With r²SCAN, we obtain for LaMgCu₂Zn [I-4m2] an average volume of lanthanum atoms by Bader partitioning of 23.1 Å^3, an average volume of magnesium atoms by Bader partitioning of 7.0 Å^3, an average volume of copper atoms by Bader partitioning of 22.4 Å^3 and an average volume of zinc atoms by Bader partitioning of 21.8 Å^3.
Calculations on Ba2IrO3 [Immm] with r²SCAN yield an average volume of barium atoms by Bader partitioning of 23.2 Å^3, an average volume of iridium atoms by Bader partitioning of 19.0 Å^3 and an average volume of oxygen atoms by Bader partitioning of 13.1 Å^3.
Calculations on Na₄Bi₃InS₈ [R-3m] with r²SCAN yield an average volume of sodium atoms by Bader partitioning of 9.5 Å^3, an average volume of bismuth atoms by Bader partitioning of 21.5 Å^3, an average volume of indium atoms by Bader partitioning of 15.7 Å^3 and an average volume of sulfur atoms by Bader partitioning of 31.7 Å^3.
With r²SCAN, we obtain for La₂W₂C₃ [P2₁/c] an average volume of lanthanum atoms by Bader partitioning of 21.1 Å^3, an average volume of tungsten atoms by Bader partitioning of 15.9 Å^3 and an average volume of carbon atoms by Bader partitioning of 13.6 Å^3.